Computed values

| Crystal | System | Method | Remark | Isotropic HFCC for ¹³C [MHz] | Dipolar ¹³C hyperfine coupling constant T (A∥ = a_iso + 2T) [MHz] |
|---|---|---|---|---|---|
| 4H-carborundum | silicon on the carbon site (Si_C), 4H polytype, charge +1, spin 1/2, on the quasi-cubic site of C, about C1 symmetry, nucleus: C with 4 Si at 1.85 to 1.90 Å, 3.18 Å from the atom with the most spin | r²SCAN on HSE06 geometries | in a test radical the isotropic part was over 25% off the all-electron value | 6.44 | 3.84 |
| cubic diamond (carbon) | substitutional magnesium atom (Mg_C), charge 0, spin 1, about C3v symmetry, nucleus: C with 3 C at 1.49 Å and 1 Mg at 1.83 Å, 3.02 Å from the atom with the most spin | r²SCAN on HSE06 geometries | in a test radical the isotropic part was over 25% off the all-electron value | -2.89 | 0.02 |